According to r²SCAN, ErOF (100) (Pnma, orthorhombic) has a surface energy of 1.01 J/m².
At the r²SCAN level, AgCu$_{2}$O$_{4}$ (11$\bar{1}$) (P2$_{1}$, monoclinic) shows a surface energy of 0.91 J/m².